Compound; Space group; System; Method; Remark; Result
KAu₂PO₄; I4̄2m; -; HSE06; doubtful; calculated Eg 0.64 eV
Be₈HfTa₃; Fmmm; -; r²SCAN; -; "lattice constant a 6.067 Å; lattice parameter b 7.327 Å; c lattice constant 12.67 Å; density 9.357 g/cm^3; mean NN distance 2.259 Å"
TiAg6Al5; Cmmm; +1% biaxial strain in the (001) plane; SOGGA; -; average DOS within approximately ±0.4 eV of the Fermi level 0.458 states/eV per atom
Hf3S4SeTe; P3m1; +1.6% biaxial strain in the (0001) plane, other dimensions held; LAK; -; calculated Eg 0.00 eV